Computed values

low-density amorphous structure of InGaZnO4 at 5.53 grams per cubic centimetre, O atom (bonded to 3 Ga and 1 Zn; 2.51 Å from the defect) at an O vacancy holding one H (charge -1; as H on metal; the missing O was bonded to 1 In, 1 Ga and 2 Zn; nearest metals Zn at 1.9 Å, Ga at 1.9 Å, In at 2.3 Å, Zn at 2.4 Å and Ga at 3.5 Å); r2SCAN meta-GGA (remark: not checked against measurements; a learned potential made the glass; it may ionize in a larger cell; metals trap two of the electrons, and in HSE06 such forms are almost never as stable as charge +1; without the cell's charged background, about 0.2 eV higher per unit of positive charge; with the core hole its sign may differ); initial-state O 1s binding-energy shift (relative to its element's mean in the defect-free film): -0.71 eV; initial-state O 1s binding-energy shift (relative to the same atom without the defect): -0.07 eV